## an isolated pair of neutral Sb and La atoms, lowest electronic state found, classical scattering by the repulsive part of the potential, by centre-of-mass energy
scalar-relativistic CCSD(T) results
remark: not checked against measurements
MTCS at 100 eV: 6.33 Å²
MTCS at 300 eV: 3.90 Å²

## free-standing Hf<sub>0.5</sub>Zr<sub>0.5</sub>O<sub>2</sub> slab (parent phase: polar orthorhombic Pca21, orientation: (110), cation layers: 8), polar axis: c, cation order: alternating Hf/Zr planes, biaxial strain: -3%, adsorbates: none
PBEsol on r²SCAN+rVV10 geometries results
remark: not checked against measurements; it may have no barrier to the lower form; only metastable
surface energy (mean of both faces, relative to the equally strained crystal): 1.8 J m-2
total energy referenced to the zero-strain bulk monoclinic phase (space group P21/c): 607.1 meV per cation
absolute difference in E<sub>vac</sub> between the top and bottom surfaces: 0.01 eV